Simulation summary

InAlSb2 (space group No. 160), -3% strain along [0001], no Poisson relaxation
functional: GW (G0W0@PBE)
calculated band-gap energy: 1.0 eV

NiW3 (space group No. 225)
functional: r2SCAN
calculated band-gap energy: 0.0 eV

NaLiO8Cl2 (space group No. 38), under biaxial strain of +1.2% in the (100) plane
functional: PBE
calculated band-gap energy: 5.3 eV

Ge2SbGaTe5 (space group P3m1), +2.4% uniaxial strain along [0001], other dimensions held
functional: AM05
calculated band-gap energy: 0.0 eV